DFT results

crystal	symmetry	functional	result
Y3SnS2	P-3m1	DFT-r2SCAN	⟨q_Bader⟩(Y) 1.69 e; ⟨q_Bader⟩(Sn) -1.68 e; ⟨q_Bader⟩(S) -1.70 e
Hf5Rh4Zn	P4/mmm	DFT-r2SCAN	⟨q_Bader⟩(Hf) 1.52 e; ⟨q_Bader⟩(Rh) -1.64 e; ⟨q_Bader⟩(Zn) -1.04 e
ScHf2Co3	P4/mmm	DFT-r2SCAN	⟨q_Bader⟩(Sc) 1.47 e; ⟨q_Bader⟩(Hf) 1.37 e; ⟨q_Bader⟩(Co) -1.41 e
KHgI3	Pna21	r2SCAN+rVV10	⟨q_Bader⟩(K) 0.84 e; ⟨q_Bader⟩(Hg) 0.42 e; ⟨q_Bader⟩(I) -0.42 e
Ag2P3O9	P63/mcm	DFT-r2SCAN	⟨q_Bader⟩(Ag) 1.00 e; ⟨q_Bader⟩(P) 3.86 e; ⟨q_Bader⟩(O) -1.51 e
Ni3Pd3Ge2Si	P-62m	DFT-r2SCAN	⟨q_Bader⟩(Ni) -0.09 e; ⟨q_Bader⟩(Pd) -0.29 e; ⟨q_Bader⟩(Ge) 0.27 e; ⟨q_Bader⟩(Si) 0.60 e
Ba2CaIr4Ge4	Cmcm	DFT-r2SCAN	⟨q_Bader⟩(Ba) 1.25 e; ⟨q_Bader⟩(Ca) 1.37 e; ⟨q_Bader⟩(Ir) -1.07 e; ⟨q_Bader⟩(Ge) 0.10 e
Sc6P2S3	C2/m	DFT-r2SCAN	⟨q_Bader⟩(Sc) 1.49 e; ⟨q_Bader⟩(P) -2.05 e; ⟨q_Bader⟩(S) -1.61 e